AgHfPd2 (P4/mmm) was studied in DFT-r2SCAN, where its basal-plane resistivity scaling figure of merit (ρ0λ) equals 13.32 10⁻¹⁶ Ω m² and its ρλ along the c-axis equals 18.06 10⁻¹⁶ Ω m².